Calculated properties

Task: estimate the r²SCAN+rVV10 result for a single Pd adatom at a close-packed step of Pd(100) (remark: the slab's magnetism may be an artefact).
Answer: energy at the step's foot relative to the terrace -0.368 eV

Task: estimate the RPBE result for a single Nb adatom at a close-packed step of Ni(100) (remark: the adatom is metastable, as it's lower once it enters or rearranges the surface).
Answer: energy at the step's foot relative to the terrace -0.539 eV

Q: What does GGA-PBEsol give for a single Mg atom adsorbed at an A-type, square-microfaceted step of Ru(0001)?
A: The energy at the step's foot relative to the terrace is -0.809 eV.

Q: What does r²SCAN+rVV10 give for a single Ti adatom at a close-packed step of Ir(100)?
A: The energy at the step's foot relative to the terrace is -0.353 eV.